Calculated properties

Calculations on monoclinic BaAu2SnS2Se2 (C2) with HSE06 yield a computed band gap of 1.78 eV.
Calculations on BaCa3MgTe5 (Cm) with HSE06 yield a computed band gap of 2.19 eV.
Calculations on MgCd4ZnS6 (P3m1) with TASK yield a computed band gap of 3.00 eV.
Calculations on orthorhombic ordered Sc0.25Al0.75N (Amm2) (under uniaxial strain of -2.4% in the [010] direction) with HSE06 yield a computed band gap of 4.11 eV.
With r2SCAN, we obtain for hexagonal HfZrGeN (P-6m2) (at the lattice parameters of HfZrSnN) a computed band gap of 0.00 eV.
With DD-r²SCANH, we obtain for monoclinic CaSb2S3O (Cm) (at the lattice parameters of CaIn2S3O) a computed band gap of 1.58 eV.
With ωB97X, we obtain for tetragonal NaCd2InS4 (I-42m) a computed band gap of 6.84 eV.
Calculations on rhombohedral NaZnSeH (R-3m) ((11-20) plane strained biaxially by +0.75%) with rev-vdW-DF2 yield a computed band gap of 1.96 eV.